MgO(111) with a bridging OH density of 13.1 nm⁻², gain peak (mostly the O-H stretch of hydrogen-bonded OH bonded to three Mg; the higher in wavenumber of 2 such) in the infrared difference spectrum (after less before, reacting groups only, field normal to the surface, 20 cm-1 line width) of the step O-H* + Hf(NMe2)4 → O-Hf(NMe2)3* + HNMe2, lateral cell size 0.9 nm² by r²SCAN+rVV10 (remark: such values missed their lab check in r2SCAN+rVV10; the product may have lower forms) => harmonic vibrational frequency 3622 cm-1
α-cristobalite SiO2(101) slab bearing 4.9 single silanols (≡Si-OH) per square nanometer of surface, band of the bend of OH bonded to Si (mixed with the Si-O stretch of OH bonded to Si; the 3rd highest in wavenumber of 4 such; one mode per cell) at the reacting site after the step O-H* + Si(nPr)(OMe)3 → O-Si(nPr)(OMe)2* + MeOH, lateral cell size 1.6 nm² by PBEsol (remark: such values missed their lab check in r2SCAN+rVV10; the product may have lower forms) => harmonic vibrational frequency 926 cm-1